First-principles data

When C12H4Cl8CrN2 (space group C2/c) is calculated with HSE06 hybrid DFT, the calculated bandgap is 2.12 eV. We ran r2SCAN meta-GGA on intermetallic LaMgPd6 (space group P4/mmm) and found that its average La Bader charge is 1.48 e, its average Mg Bader charge is 1.61 e and its average Pd Bader charge is -0.51 e. We ran r2SCAN meta-GGA on intermetallic Zr3Au4 (space group I4/mmm) and found that its average Zr Bader charge is 1.37 e and its average Au Bader charge is -0.99 e. We ran r2SCAN meta-GGA on intermetallic VRu6Ga5 (space group Immm) and found that its imaginary dielectric function ε2 (interband only) at 3 eV is 20 and its imaginary dielectric function ε2 (interband only) at 5 eV is 8.0. When intermetallic La14ScMg (space group P4/mmm) is calculated with r2SCAN meta-GGA, the elastic constant C11 is 48.3 GPa, the elastic constant C12 is 9.9 GPa, the elastic constant C13 is 19.2 GPa, the elastic constant C33 is 34.3 GPa, the elastic constant C44 is 22.2 GPa and the elastic constant C66 is 9.8 GPa. We ran r2SCAN meta-GGA on NaLi2AcAs2 (space group P-3m1) and found that its centroid of the occupied As 4p PDOS (E_VBM = 0) is -1.55 eV. We ran r2SCAN meta-GGA on InTaSe2 (indium tantalum selenide) (space group P-6m2) and found that its CIELAB lightness L* is 67, its CIE 1976 a* coordinate is 5, its CIE b* is 5 and its CIELAB chroma is 7. We ran r2SCAN+rVV10 on Fr5TlBr6 (francium thallium bromide) (space group C2/m) and found that its per-atom electron population of the occupied Tl(6s) states is 2.0, its centroid of the occupied Tl 6s PDOS (E_VBM = 0) is -3.21 eV, its per-atom electron population of the occupied Tl(6p) states is 0.8, its per-atom electron population of the occupied Br(4p) states is 5.7 and its centroid of the occupied Br 4p PDOS (E_VBM = 0) is -0.84 eV.